Calculated properties

Formula	Case	Theory	Remark	Result
N_O defect in amorphous InGaZnO4 with a low mass density of 4.75 g cm⁻³	O site with d(O–Ga) = 1.81 Å and d(O–In) = 2.05, 2.21 Å in the defect-free cell, εF at CBM, μ = ½E(N2) and ½E(O2)	DFT-HSE06	a learned potential made the glass; not checked against measurements, and a related check on crystals missed; one site in one model; may include the glass's own relaxation	formation energy in charge state +1 6.09 eV; formation energy in charge state -1 3.62 eV
Pt at the [1-210](10-12) STGB in hcp Ru (tilt axis [1-210], boundary plane (10-12))	solute coverage of one atom per 0.69 nm²	DFT-r2SCAN	this method missed its lab check	E_seg at the most favorable segregation site, relative to a substitutional site in bulk Ru (negative if bound) -0.18 eV
amorphous HfO2 with 6.7 OH/nm²	reaction TiCl4 → TiCl3* + Cl*, 1.19 nm² supercell	ωB97M-V//r2SCAN+rVV10	not checked against measurements; one patch of a glass that a learned potential made; other bonds change too	E(adsorbed products) − E(separated reactants) -1.93 eV
hydroxylated α-cristobalite SiO2(101) with 4.9 single silanols per nm²	reaction O-SiH2(NEt2)* + NH3 → O-SiH2(NH2)* + HNEt2 (co-reactant's ligand exchange; following O-H* + SiH2(NEt2)2 → O-SiH2(NEt2)* + HNEt2; the grafted Si is bonded to one O of the surface), 1.63 nm² surface cell	RPBE//r2SCAN+rVV10	r2SCAN+rVV10 missed its lab check on barriers; a higher saddle may lie on the way; the saddle covers only part of the step	energy barrier measured from the adsorbed state 0.75 eV; apparent activation energy (TS relative to the separated reactants) 0.63 eV; reverse barrier height with respect to the products in their adsorbed state 0.89 eV; overall kinetic barrier for reaction and desorption (largest cumulative climb between any state and a later one) 0.75 eV